compound & symmetry & system & theory & remark & result \\
\hline
CaBi2Ta2O9 & Cmc21 & - & MPB, on r2SCAN with the gap of HSE06 & - & minimum pitch between two waveguides at 450 nm 616 nm \\
perovskite LaPdO3 & - & - & r2SCAN & - & modulus of elasticity in shear 34 GPa; elastic modulus 95 GPa \\
TmCu3S3 & R-3 & - & HSE06 & - & highest Γ-point phonon frequency without LO–TO splitting (HSE06) 330 1/cm; Raman scattering efficiency of the strongest peak in the 150–450 cm⁻¹ range (HSE06) 508.1 10⁻⁹ per cm and steradian; HSE06-calculated total Raman efficiency S_tot in the 150–450 cm⁻¹ window without LO lines 918.5 10⁻⁹ per cm and steradian; HSE06 peak area of the strongest Raman mode in the 150–450 cm⁻¹ region, normalized to the area of the entire spectrum 17 %; HSE06 phonon frequency ω of the strongest Raman-active mode with 150 < ω < 450 cm⁻¹ 320 1/cm \\
Ca2Rh3Ge & R-3m & (20-25) facet & r2SCAN & - & surface formation energy 1.36 J m⁻² \\
dibarium ferrite (Ba2Fe2O5) & P4/mmm & - & r2SCAN+U & - & volume per atom 14.3 Å^3/atom \\
BaMgO2 & P3121 & - & r2SCAN0 & - & net magnetization 0.00 μB/atom \\
Sr2CaO3 & Fddd & - & r2SCAN & - & heat of formation -3.04 eV per atom \\
chalcopyrite magnesium silicon arsenide & I-42d & - & the Wannier-Mott model (on r2SCAN's masses and permittivity) & by the Wannier-Mott model & calculated binding energy of the exciton associated with the optical gap 0.03 eV \\
CuSbS3 & R-3 & - & r2SCAN+D4 & - & modulus of elasticity in shear 22 GPa; elastic modulus 56 GPa \\
Ta4MoFe & P-3m1 & - & r2SCAN & - & net magnetization 0.00 μB/atom \\
Ag3SiS4 & I-42m & - & r2SCAN & - & heat of formation -0.36 eV per atom \\
La2SnSe & I41/amd & - & HSE06 & - & density ρ 6.16 g cm⁻³; ΔE vs. competing phases 16 meV atom⁻¹ \\